Simulation summary

Crystal & System & Functional & Remark & Result \\
\hline
Zn substituting for one Cu atom at a depth of 3.5 Å in Al-terminated θ-CuAl$_2$(001) & - & r2SCAN+rVV10 on rescaled rev-vdW-DF2 geometries & the same calculation in rev-vdW-DF2 missed its lab check on pure metals & Zn-for-Cu substitution energy vs. solid zinc and copper 0.68 eV \\
Cl in place of one Al atom 2.2 Å below the Al/Ir-terminated IrAl(110) surface & - & BEEF-vdW on rescaled rev-vdW-DF2 geometries & the same calculation in rev-vdW-DF2 missed its lab check on pure metals & ΔE for host + HCl(g) → host with Cl replacing one Al + ½ H$_2$(g) + Al(s) 6.33 eV; E$_{seg}$ (vs. equivalent site 4.4 Å deep, negative when this site is preferred) -0.93 eV \\
Ge substituting for one Si atom in the outermost atomic layer of Si-terminated Mo$_3$Si(110) & - & RPBE on rescaled rev-vdW-DF2 geometries & the same calculation in rev-vdW-DF2 missed its lab check on pure metals & Ge-for-Si substitution energy vs. solid germanium and silicon 0.01 eV; E$_{seg}$ (vs. equivalent site 3.2 Å deep, negative when this site is preferred) -0.70 eV \\
Ti in place of one Al atom 2.8 Å below the Al-terminated RuAl(100) surface & - & rev-vdW-DF2 & this method missed its lab check on pure metals & Ti-for-Al substitution energy vs. solid titanium and aluminum -0.56 eV; E$_{seg}$ (vs. equivalent site 5.8 Å deep, negative when this site is preferred) 0.09 eV \\
Ti_Si in the surface plane of C54-TiSi$_2$(111) (Si termination) & axes a < b < c, Ti relaxes off the site & RPBE on rescaled rev-vdW-DF2 geometries & the same calculation in rev-vdW-DF2 missed its lab check on pure metals; the clean surface is partly reconstructed & Ti-for-Si substitution energy vs. solid titanium and silicon 0.85 eV; E$_{seg}$ (vs. equivalent site 4.4 Å deep, negative when this site is preferred) 0.07 eV \\
RhAl(110) slab with one S atom substituted at the Rh site 4.3 Å below its Al/Rh-terminated surface & - & RPBE on rescaled rev-vdW-DF2 geometries & the same calculation in rev-vdW-DF2 missed its lab check on pure metals & E$_{sub}$ (S from H$_2$S(g) − H$_2$(g), Rh to Rh(s)) 4.12 eV \\
Br in place of one Si atom 0.6 Å below the Si-terminated hexagonal MoSi2(10-11) surface & Br relaxes off the site & rev-vdW-DF2 & this method missed its lab check on pure metals & ΔE for host + HBr(g) → host with Br replacing one Si + ½ H$_2$(g) + Si(s) -0.48 eV; E$_{seg}$ (vs. equivalent site 4.5 Å deep, negative when this site is preferred) -4.53 eV \\
Ru atom occupying an Ti site in amorphous Ti$_{35}$Al$_{15}$N$_{50}$ & mean over sites & r²SCAN & not checked against measurements; a learned potential made the glass & substitutional formation energy referenced to bulk Ru and bulk Ti 3.23 eV \\
Mg_Cu defect 2.5 Å below the Cu(110) surface & - & rev-vdW-DF2 & this method missed its lab check on pure metals & Mg-for-Cu substitution energy vs. solid magnesium and copper -0.18 eV; E$_{seg}$ (vs. equivalent site 3.7 Å deep, negative when this site is preferred) -0.09 eV \\
Rh atom occupying an Mo site in amorphous MoN & mean over sites & r²SCAN & not checked against measurements; a learned potential made the glass & substitutional formation energy referenced to bulk Rh and bulk Mo 1.48 eV \\
Ni/Si-terminated NiSi(010) with one Ni atom 3.3 Å below the surface replaced by O & axes b < a < c, O relaxes off the site & BEEF-vdW on rescaled rev-vdW-DF2 geometries & the same calculation in rev-vdW-DF2 missed its lab check on pure metals & energy of substituting oxygen from gaseous H$_2$O less H$_2$ for nickel, with the removed atom going to ferromagnetic solid nickel 2.24 eV; E$_{seg}$ (vs. equivalent site 5.0 Å deep, negative when this site is preferred) -0.18 eV \\
one bromine atom incorporated in MnP-type RhSi at the rhodium lattice site 0.5 Å below the (011) surface terminated by silicon & axes b < a < c, Br relaxes off the site & RPBE on rescaled rev-vdW-DF2 geometries & the same calculation in rev-vdW-DF2 missed its lab check on pure metals; metastable, as the impurity lies lower away from the site & ΔE for host + HBr(g) → host with Br replacing one Rh + ½ H$_2$(g) + Rh(s) 1.42 eV \\
Sn_Mo defect 4.6 Å below the Mo(100) surface & - & r2SCAN+rVV10 on rescaled rev-vdW-DF2 geometries & the same calculation in rev-vdW-DF2 missed its lab check on pure metals & E$_f$(Sn_Mo) with μ_Sn from solid α-Sn and μ_Mo from solid Mo 0.96 eV \\
Sb_W defect 4.6 Å below the W(100) surface & - & rev-vdW-DF2 & this method missed its lab check on pure metals & substitution energy of Sb for W (Sb referenced to gas-phase SbH$_3$ minus 3/2 H$_2$, W to solid W) 1.07 eV \\
substitutional Pt atom in the top layer of Pd(100) & - & rev-vdW-DF2 & this method missed its lab check on pure metals & Pt-for-Pd substitution energy vs. solid platinum and palladium 0.10 eV; E$_{seg}$ (vs. equivalent site 3.9 Å deep, negative when this site is preferred) 0.20 eV \\
substitutional Mn at a lattice site 0.7 Å below the stepped Ir(211) surface & - & BEEF-vdW on rescaled rev-vdW-DF2 geometries & the same calculation in rev-vdW-DF2 missed its lab check on pure metals & Mn-for-Ir replacement energy relative to a single Mn atom in vacuum and solid Ir -4.12 eV; E$_{seg}$ (vs. equivalent site 4.6 Å deep, negative when this site is preferred) -0.22 eV \\
Y on Ti's site in amorphous Ti42C17N41 & mean over sites & r²SCAN & not checked against measurements; a learned potential made the glass & substitutional formation energy referenced to bulk Y and bulk Ti 1.27 eV \\
B in place of one Si atom 4.2 Å below the Si-terminated TaSi2(10-12) surface & - & rev-vdW-DF2 & this method missed its lab check on pure metals & substitution energy of B for Si (B referenced to gas-phase BH$_3$ minus 3/2 H$_2$, Si to solid Si) 0.41 eV \\
Mn_Ta defect 2.2 Å below the Ta(110) surface & - & RPBE on rescaled rev-vdW-DF2 geometries & the same calculation in rev-vdW-DF2 missed its lab check on pure metals; a lower magnetic state may have been missed & Mn-for-Ta replacement energy relative to a single Mn atom in vacuum and solid Ta -3.16 eV \\
one Zr-for-Si substitution 1.4 Å deep in NiSi$_2$(111) with Si termination & - & BEEF-vdW on rescaled rev-vdW-DF2 geometries & the same calculation in rev-vdW-DF2 missed its lab check on pure metals; a host atom moved far off its site & Zr-for-Si substitution energy vs. solid zirconium and silicon 0.34 eV; E$_{seg}$ (vs. equivalent site 4.6 Å deep, negative when this site is preferred) 0.18 eV \\
substitutional Rh at the Co site 0.7 Å below the Si-terminated CoSi$_2$(111) surface & - & rev-vdW-DF2 & this method missed its lab check on pure metals; the thin clean slab is slightly more stable with its upper planes slid & substitution energy ΔE$_{sub}$ (Rh source: solid Rh, Co sink: bulk ferromagnetic Co) -0.31 eV; E$_{seg}$ (vs. equivalent site 3.8 Å deep, negative when this site is preferred) -0.37 eV \\
Br_Rh defect 3.7 Å below the Rh(100) surface & - & BEEF-vdW on rescaled rev-vdW-DF2 geometries & the same calculation in rev-vdW-DF2 missed its lab check on pure metals & ΔE for host + HBr(g) → host with Br replacing one Rh + ½ H$_2$(g) + Rh(s) 3.12 eV \\
one I-for-Si substitution 5.3 Å deep in ZrSi$_2$(021) with Si termination & axes c < a < b & RPBE on rescaled rev-vdW-DF2 geometries & the same calculation in rev-vdW-DF2 missed its lab check on pure metals & ΔE for host + HI(g) → host with I replacing one Si + ½ H$_2$(g) + Si(s) 2.61 eV \\
In substituting for one Ti atom at a depth of 1.3 Å in Al-terminated γ-TiAl(110) & indices of the four-atom cell & rev-vdW-DF2 & this method missed its lab check on pure metals & substitution energy of In for Ti (In referenced to gas-phase InH$_3$ minus 3/2 H$_2$, Ti to solid Ti) -1.83 eV; E$_{seg}$ (vs. equivalent site 4.2 Å deep, negative when this site is preferred) -0.68 eV \\